Crystal, Symmetry, Case, Method, Lowest optical phonon at the zone centre (negative if imaginary) [cm⁻¹]
TiMoGeC₃, No. 156, under biaxial strain of -1.6% in the (0001) plane, PET-MAD-S 1.6 (machine-learned potential), 54.25